crystal	system	theory	remark	result
amorphous InGaZnO4 of low density (4.75 g/cm³)	Ga atom (bonded to 4 O; 3.96 Å from the defect) at an O vacancy holding one H (charge -1; as H on metal; the missing O was bonded to 1 In and 2 Ga; nearest metals Ga at 1.6 Å, Ga at 1.8 Å, In at 2.3 Å, Zn at 3.2 Å and Zn at 3.2 Å)	HSE06 on r2SCAN geometries	such values missed their lab check; a learned potential made the glass; metals trap two of the electrons, and in HSE06 such forms are almost never as stable as charge +1	NQCC C_Q for Ga-71 15.3 MHz
a-InGaZnO (In:Ga:Zn = 1:1:4)	Ga atom (bonded to 4 O; 3.19 Å from the defect) at an O vacancy (charge +2; the missing O was bonded to 1 Ga and 3 Zn; nearest metals Zn at 1.8 Å, Zn at 2.3 Å, Zn at 2.3 Å, Ga at 2.3 Å and Ga at 3.2 Å)	LAK on r2SCAN geometries	such values missed their lab check; a learned potential made the glass; includes a lasting rearrangement of the glass	NQCC C_Q for Ga-71 12.1 MHz
a-InGaZnO (In:Ga:Zn = 1:4:1)	Ga atom (bonded to 4 O; 3.80 Å from the defect) at an O vacancy (charge 0; the missing O was bonded to 1 In and 1 Ga; nearest metals Ga at 1.6 Å, In at 1.7 Å, Ga at 2.8 Å, Zn at 3.0 Å and Ga at 3.7 Å)	HSE06 on r2SCAN geometries	such values missed their lab check; a learned potential made the glass	NQCC C_Q for Ga-71 15.7 MHz
a-InGaZnO (In:Ga:Zn = 4:2:3)	Ga atom (bonded to 4 O; to 5 O without the defect; 2.92 Å from the defect) at an O vacancy (charge +2; the missing O was bonded to 3 In and 1 Ga; nearest metals In at 2.0 Å, In at 2.4 Å, In at 2.7 Å, Ga at 2.9 Å and In at 3.2 Å)	DFT (r2SCAN)	such values missed their lab check; a learned potential made the glass; the sign means little, as η is near 1	NQCC C_Q for Ga-71 -14.1 MHz; asymmetry parameter of the nuclear quadrupole interaction 0.90
a-InGaZnO (In:Ga:Zn = 1:1:2)	Ga atom (neighbours O at 1.80, 1.80, 1.85 and 1.91 Å; nearest metal Zn at 2.98 Å; 2.42 Å from the defect) at interstitial H (charge +1; as a hydroxyl; nearest metals Ga at 2.4 Å, Zn at 2.5 Å, Ga at 3.2 Å, In at 3.3 Å and In at 3.6 Å)	LAK on r2SCAN geometries	such values missed their lab check; a learned potential made the glass; the sign means little, as η is near 1	NQCC C_Q for Ga-71 15.9 MHz; asymmetry parameter of the nuclear quadrupole interaction 0.98
a-InGaZnO (In:Ga:Zn = 3:1:1)	Ga atom (bonded to 4 O; 3.45 Å from the defect) at interstitial H (charge +1; as a hydroxyl; nearest metals In at 2.4 Å, In at 2.5 Å, In at 2.6 Å, Ga at 3.1 Å and In at 3.1 Å)	LAK on r2SCAN geometries	such values missed their lab check; a learned potential made the glass	NQCC C_Q for Ga-71 -13.2 MHz
amorphous In-Ga-Zn oxide (In:Ga:Zn = 1:2:1)	Ga atom (neighbours O at 1.85, 1.96 and 1.99 Å; H at 1.55 Å; nearest metal Zn at 3.15 Å; 1.55 Å from the defect) at an O vacancy holding one H (charge +1; as H on metal; the missing O was bonded to 3 Ga; nearest metals Ga at 1.7 Å, Ga at 2.7 Å, Zn at 3.2 Å, Ga at 3.3 Å and Zn at 3.5 Å)	HSE06 on r2SCAN geometries	such values missed their lab check; a learned potential made the glass	NQCC C_Q for Ga-71 -30.6 MHz; asymmetry parameter of the nuclear quadrupole interaction 0.88
amorphous Ga-Zn oxide (Ga:Zn = 5:1)	Ga atom (bonded to 4 O; 2.34 Å from the defect) at interstitial H (charge +1; as a hydroxyl; nearest metals Ga at 2.3 Å, Ga at 2.4 Å, Zn at 2.4 Å, Ga at 2.7 Å and Ga at 2.8 Å)	HSE06 on r2SCAN geometries	such values missed their lab check; a learned potential made the glass	NQCC C_Q for Ga-71 -14.3 MHz
a-InGaZnO (In:Ga:Zn = 1:3:2)	Ga atom (bonded to 4 O; 2.39 Å from the defect) at interstitial H (charge -1; as H on metal; nearest metals Ga at 1.6 Å, Ga at 2.4 Å, Zn at 2.4 Å, Ga at 2.8 Å and Zn at 2.9 Å)	LAK on r2SCAN geometries	such values missed their lab check; a learned potential made the glass; usually not the lowest form at this charge; includes a lasting rearrangement of the glass	NQCC C_Q for Ga-71 22.0 MHz
amorphous Ga$_2$O$_3$	Ga atom (bonded to 6 O at 1.91 to 2.30 Å), melt-quench model no. 3, without defects	LAK on r2SCAN geometries	such values missed their lab check; a learned potential made the glass	NQCC C_Q for Ga-71 20.8 MHz
amorphous ternary oxide containing indium and gallium in a mole ratio of 1 to 2	Ga atom (bonded to 5 O; 3.78 Å from the defect) at an O vacancy holding two H (charge +2; as one H on metal and a hydroxyl; the missing O was bonded to 4 Ga; nearest metals Ga at 1.8 Å, Ga at 2.0 Å, Ga at 2.2 Å, Ga at 2.2 Å and Ga at 3.3 Å)	HSE06 on r2SCAN geometries	such values missed their lab check; a learned potential made the glass	NQCC C_Q for Ga-71 -13.7 MHz
a-InGaZnO (In:Ga:Zn = 2:2:1)	Ga atom (bonded to 4 O; 3.28 Å from the defect) at interstitial H (charge -1; as H on metal; nearest metals In at 1.7 Å, Ga at 2.5 Å, Ga at 2.6 Å, Ga at 3.3 Å and Ga at 3.3 Å)	DFT (r2SCAN)	such values missed their lab check; a learned potential made the glass; the structure isn't a minimum in HSE06; usually not the lowest form at this charge	NQCC C_Q for Ga-71 17.9 MHz; asymmetry parameter of the nuclear quadrupole interaction 0.73
amorphous ternary oxide containing indium and gallium in a mole ratio of 1 to 1	Ga atom (bonded to 4 O at 1.82 to 1.92 Å), melt-quench model no. 3, without defects	LAK on r2SCAN geometries	such values missed their lab check; a learned potential made the glass	NQCC C_Q for Ga-71 24.1 MHz
amorphous ternary oxide containing indium and gallium in a mole ratio of 1 to 5	Ga atom (bonded to 4 O; to 6 O without the defect; 2.00 Å from the defect) at an O vacancy (charge +2; the missing O was bonded to 2 In and 2 Ga; nearest metals Ga at 2.0 Å, In at 2.4 Å, In at 3.0 Å, Ga at 3.1 Å and In at 3.3 Å)	DFT (r2SCAN)	such values missed their lab check; a learned potential made the glass; includes a lasting rearrangement of the glass	NQCC C_Q for Ga-71 -38.5 MHz; asymmetry parameter of the nuclear quadrupole interaction 0.16
amorphous Ga-Zn oxide (Ga:Zn = 2:1)	Ga atom (bonded to 5 O; 3.54 Å from the defect) at an O vacancy (charge +2; the missing O was bonded to 1 Ga and 2 Zn; nearest metals Ga at 1.9 Å, Zn at 2.9 Å, Ga at 2.9 Å, Zn at 3.0 Å and Zn at 3.1 Å)	HSE06 on r2SCAN geometries	such values missed their lab check; a learned potential made the glass	NQCC C_Q for Ga-71 11.7 MHz
amorphous ternary oxide containing gallium and zinc in a mole ratio of 1 to 2	Ga atom (bonded to 4 O at 1.80 to 1.88 Å), melt-quench model no. 2, without defects	DFT (r2SCAN)	such values missed their lab check; a learned potential made the glass	NQCC C_Q for Ga-71 -14.9 MHz; asymmetry parameter of the nuclear quadrupole interaction 0.69